non-crystalline SiO2 with 4.1 surface OH groups per square nanometer, reaction O-[C5H13O2Si]* + HfI4 → O-HfI3* + [C5H13O2Si]I at a full inhibitor layer of trimethoxy(propyl)silane (bound by Si(nPr)(OMe)3 + H* → SiC5H13O2* + CH4O; 2.8 per nm²), less one molecule per cell,, 1.45 nm² surface unit cell, gas-phase pressure of 10 Pa by transition-state theory on rev-vdW-DF2//r2SCAN+rVV10 (remark: not checked against measurements; one patch of a glass that a learned potential made; the slab has a lower form; with estimated vibrations) → log10 of the net rate per site in s⁻¹, ignoring competing reactions (150 °C) -12.7, log10 of the net rate per site in s⁻¹, ignoring competing reactions (250 °C) -10.4, log10 of the net rate per site in s⁻¹, ignoring competing reactions (350 °C) -8.9